DFT results

PBE run on LaSi2TaO8 [I-4, No. 82] (remark: doubtful) finished: electron effective mass = 3.30 m0
PBE run on hafnium titanate (HfTiO4) [P-4m2, No. 115], lattice fixed to that of HfZrO4 (remark: doubtful) finished: electron effective mass = 1.14 m0